DFT results

Y6LuScO2 in Fm-3m; PBEsol; lowest optical phonon frequency at Γ (imaginary shown as negative): 46.62 1/cm
D022 InPd₃, at 5 GPa; HSE06; lowest optical phonon frequency at Γ (imaginary shown as negative): 143.6 1/cm
ZnNaCs₂F₆ in Fm3̄m, at 16 GPa; PBEsol; lowest optical phonon frequency at Γ (imaginary shown as negative): 91.12 1/cm
SnZrO₄ in Cmmm; r2SCAN; lowest optical phonon frequency at Γ (imaginary shown as negative): 124.7 1/cm; lattice thermal conductivity (κ_xx + κ_yy + κ_zz)/3 at room temperature: 30.48 W/(m·K); lattice thermal conductivity (κ_xx + κ_yy + κ_zz)/3 at room temperature with one isotope per element: 31.36 W/(m·K)